{"compound": "Cu on BAs(110)", "method": "r²SCAN with HSE06 band edges", "remark": "this method failed a lab check: a barrier's change between two contacts on one III–V crystal; this method failed a lab check: a barrier's change between two nitrides or other such compounds on Si or Ge", "n-type barrier height [eV]": 1.46, "p-type barrier height [eV]": 0.302}
{"compound": "film of orthorhombic AuSn4(001) on orthorhombic CsCuO(110)", "method": "r²SCAN+rVV10 with HSE06 band edges", "remark": "this method failed a lab check: a barrier's change between two metals on one substrate", "n-type barrier height [eV]": 1.51, "p-type barrier height [eV]": 0.677}